Compound & Case & Functional & Remark & Result \\
\hline
diamond cubic Si & C interstitial next to a substitutional C atom (C_i–C_Si), charge 0, spin 1, about D2d symmetry, nucleus: Si with 4 Si at 2.35 to 2.36 Å, 9.24 Å from the atom with the most spin, mean of 8 alike & r2SCAN on HSE06 geometries & the isotropic part lacks core polarization & isotropic ²⁹Si hyperfine coupling a -3.55 MHz; axial ²⁹Si hyperfine coupling b (A∥ = a + 2b) -0.12 MHz \\
amorphous HfO2 with 6.7 OH per nm² & reaction O-H* + Hf(NMe2)4 → O-Hf(NMe2)3* + HNMe2 (Hf(NMe2)4 = tetrakis(dimethylamido)hafnium) at a full inhibitor layer of trimethoxy(phenyl)silane (bound by SiPh(OMe)3 + H* → SiC8H11O2* + CH4O; 2.5 per nm²), 1.19 nm² cell, gas at 10 Pa & transition-state theory on r2SCAN+rVV10 & not checked against measurements; from a constrained structure, not a true saddle; one patch of a glass that a learned potential made; the final products' energy is unknown; with estimated vibrations & log10 of the net rate per site in s⁻¹, ignoring competing reactions (150 °C) -48.6; log10 of the net rate per site in s⁻¹, ignoring competing reactions (250 °C) -40.4; log10 of the net rate per site in s⁻¹, ignoring competing reactions (350 °C) -34.7 \\
rutile SnO2 & Sn-site W (W_Sn), charge +2 & r2SCAN & - & distance from W to O (the 4 nearest O) 1.93 Å; stretching force constant between W and O (the 4 nearest O) 9.4 eV/Å²; distance from W to O (the 5th to 6th nearest O) 1.95 Å; stretching force constant between W and O (the 5th to 6th nearest O) 7.1 eV/Å² \\
interstitial C near SiO2 on the (0001) and (000-1) faces of 4H-SiC & 6.1 Å into the 4H-SiC from interface 2, the C face, (000-1), of 4H-SiC against SiO2, bonded to 1 C + 2 Si at charge +2, bonded to 4 Si at charge -2 & HSE06 & one site in one model; this method missed its lab check & isotropic C-13 hyperfine coupling of the atom with the most spin (charge state +1) 39.0 MHz \\
clean W(110) & (diethylamino)trimethylsilane adsorbed, 1.13 nm² cell & r2SCAN+rVV10 & - & shortest distance from the molecule's N to the surface's W 2.60 Å; elongation of the molecule's most stretched Si-N bond on adsorption 6 %; net Bader charge of the adsorbed molecule -0.10 e \\
H2 adsorbed on Ru(0001) precovered with 13.8 H per nm² & 1.02 nm² cell & rev-vdW-DF2 & this method missed its lab check on clean surfaces & adsorption energy (negative if bound) -0.23 eV \\
baddeleyite (ZrO2) & Zr-site Si next to O-site C (Si_Zr–C_O), charge +4, at a 3-fold site of O, C1 symmetry, local vibrational mode: the 2nd highest of 3, mainly a stretch of O-C & RPBE at r2SCAN's lattice & its lab check passed, but had no case like this & harmonic wavenumber 1333 cm-1 \\
Si-F bond cleavage in SiH(SiH3)2-F (cluster model of halogen-etched Si) by aqueous OH⁻ & 3 further explicit waters, etchant at 1 mol/L, associative path & ωB97M-V/SMD//B3LYP-D4 & this method missed its lab check & Gibbs energy of the reactant complex relative to the separated reactants (25 °C) 33.8 kJ/mol; Gibbs energy of the intermediate relative to the separated reactants (adduct, 25 °C) -20.7 kJ/mol; Gibbs energy of the second transition state relative to the separated reactants (Si-F breaks, 25 °C) -12.1 kJ/mol; Gibbs energy of the product complex relative to the separated reactants (25 °C) -31.8 kJ/mol \\
methylated a-SiO2 (SiOCH model) with 2.8 Si-CH3 and 1.4 OH per nm² & tetrakis(dimethylamido)molybdenum adsorbed, 1.45 nm² cell & r2SCAN+rVV10 & one patch of a glass that a learned potential made; the slab may have a lower form & shortest distance from the molecule's N to the surface's H 1.60 Å; net Bader charge of the adsorbed molecule 0.10 e \\
gaseous Si(iPr)3 & name: triisopropylsilicon & B2GP-PLYP-D3(BJ)//ωB97X-D3(BJ) & - & adiabatic electron affinity 0.97 eV \\
O segregant at the Ti-terminated Mo(110)/TiN(111) coincidence interface & most stable site, one solute atom per 0.98 nm², matched at 14:13 surface cells, rotated by 0.8°, TiN strained by 0.2% and -2.7% & r2SCAN & an idealized interface, with no sites tried inside the TiN & shortest O-Ti distance from the solute 1.99 Å; shortest O-Mo distance from the solute 2.07 Å; Bader charge of the O solute -1.36 e; Voronoi volume of the O solute 9.6 Å³ \\
the reaction SiCl3* → SiCl2* + Cl* on Co(0001) & - & harmonic transition-state theory on RPBE//rev-vdW-DF2 & - & log10 of the forward rate constant in s⁻¹ (200 °C) 11.1; log10 of the forward rate constant in s⁻¹ (300 °C) 11.4; log10 of the forward rate constant in s⁻¹ (400 °C) 11.5; log10 of the backward rate constant in s⁻¹ (300 °C, per site at unit coverages) 6.9 \\